Calculated properties

Compound	Symmetry	System	Functional	Remark	Result
antifluorite diiridium phosphide	-	-	DFT-PBEsol	-	N(E) within ~0.2 eV of E<sub>F</sub> 0.309 states/eV per atom; mean Fermi velocity ⟨v<sub>F</sub>⟩ 9.691 10⁵ m/s
trigonal ordered Sc<sub>0.5</sub>In<sub>0.5</sub>N	P3m1	(11-20)-oriented surface, 3.5 Å film	HSEsol	-	ionization energy 5.19 eV
trigonal In<sub>3</sub>PAsSb	P3m1	(11-20)-oriented surface, 4.3 Å film	DFT-PBE	-	EA 3.40 eV
orthorhombic ordered In<sub>0.5</sub>Ga<sub>0.5</sub>P<sub>0.75</sub>As<sub>0.25</sub>	Cmm2	neutral point defect V<sub>P</sub> (site 2 of 2), 32-atom cell	DFT-PBE	doubtful: the moment doesn't fit the electron count, so bands are partly filled on this k-mesh	theoretical maximum bandgap in the neighbourhood of the Fermi energy 0.514 eV; theoretical E<sub>gap</sub> (HOMO-LUMO) 0.000 eV
L11 NiCu	-	(10-10)-oriented surface, 5.7 Å film	DFT-PBEsol	-	specific surface energy 2.35 J m⁻²
orthorhombic Ba<sub>4</sub>BiP	Cmcm	-	DFT-PBEsol	-	theoretical VBM–CBM gap 0.00 eV
trigonal Ga<sub>2</sub>AlN<sub>2</sub>P	P3m1	neutral point defect V<sub>Ga</sub> (site 2 of 4), 36-atom cell	DFT-PBEsol	-	avg. 1NN radial relaxation around the defect (+ outward, − inward) 0.205 angstrom; largest displacement magnitude among host-lattice atoms 0.296 angstrom
tetragonal CaMoS<sub>2</sub>Cl	I-4m2	-	PET-OMat-S (machine-learned potential)	-	elastic stiffness coefficient c<sub>44</sub> 8.95 GPa; Poisson's ratio (Voigt–Reuss–Hill average) 0.372; polycrystalline longitudinal elastic wave velocity v<sub>l</sub> 4.943 km s⁻¹; transverse elastic wave velocity in the polycrystal 2.231 km s⁻¹; elastic Debye temperature θ<sub>D</sub> 257.6 K
Ni3Sn-type Ti<sub>3</sub>In	-	(0001)-oriented surface, 9.5 Å film	DFT-PBEsol	-	mean nearest-neighbor separation 2.781 angstrom; separation of the film's two opposite outermost atomic planes 7.474 angstrom; minimum interatomic distance 2.743 angstrom
C49 TiSi2	Cmcm	-	DFT (LDA)	-	N(E) within ~0.2 eV of E<sub>F</sub> 0.269 states/eV per atom
cubic LiRuGa<sub>2</sub>	Fm-3m	-	DFT-PBE	-	formation enthalpy -0.34 eV per atom
rhombohedral ordered Si<sub>0.125</sub>Ge<sub>0.875</sub>	R3	-	DFT-PBE	-	N(E) within ~0.4 eV of E<sub>F</sub> 0.137 states/eV per atom; mixing enthalpy (reference states: Ge and Si, both in space group R-3) 12.34 meV per atom
GeSc2SeTeS2	Imm2	-	DFT-PBEsol	doubtful: the gap is so narrow that the bands may be inverted	CBM effective mass 0.35 mₑ
MoWO6	P4mm	-	DFT-PBE	doubtful: the gap is so narrow that the bands may be inverted	reciprocal of the direction-averaged inverse hole effective mass 1.674 mₑ
1T-HfSe2	P-3m1	sheet, 1 layer	PBE+D3(BJ)	-	EA 4.95 eV
HfZrSi2O8	Cm	-	DFT-PBEsol	-	unit cell dimension a 12.12 angstrom; lattice parameter b 3.741 angstrom; lattice constant c 6.438 angstrom
LaScGe	I4/mmm	(100) surface, 4.3 Å film	DFT-r2SCAN	-	N(E) within ~0.2 eV of E<sub>F</sub> 1.033 states/eV per atom
monoclinic Pd<sub>7</sub>PtGe<sub>4</sub>Si<sub>4</sub>	Pm	-	DFT-PBEsol	-	N(E) within ~0.4 eV of E<sub>F</sub> 0.276 states/eV per atom; excess enthalpy over a mechanical mixture of Pm Pt<sub>2</sub>GeSi and Pm Pd<sub>2</sub>GeSi -3.722 meV per atom
FeCl2	R-3m	sheet, 1 layer	DFT (LDA)	-	N(E) within ~0.2 eV of E<sub>F</sub> 0.822 states/eV per atom; spin polarisation near the Fermi level -100 %; maximum atom-resolved spin moment 3.389 μ_B
monoclinic arsenic telluride (As<sub>2</sub>Te<sub>3</sub>)	C2/m	sheet, 2 layers	PET-OMat-S+D3(BJ) (machine-learned potential)	-	energy of cleavage 0.58 J m⁻²
cubic ordered PtAl<sub>1.5</sub>Ga<sub>0.5</sub>	Pn-3m	-	MACE-MPA-0 (machine-learned potential)	-	transverse elastic wave velocity in the polycrystal 1.892 km s⁻¹; elastic Debye temperature θ<sub>D</sub> 244.5 K
SnZnSe2	R3m	sheet, 3 layers	PBE0@PBE	doubtful	EA 3.52 eV
rhombohedral GeBi<sub>2</sub>Se<sub>2</sub>Te<sub>2</sub>	R3m	-	DFT (LDA)	-	elastic stiffness coefficient c<sub>44</sub> 34.89 GPa
hexagonal Mn<sub>3</sub>Sn	P6<sub>3</sub>/mmc	(0001)-oriented surface, 8.5 Å film	DFT-PBE	doubtful: it includes the strain energy of another functional's geometry	specific surface energy 1.63 J m⁻²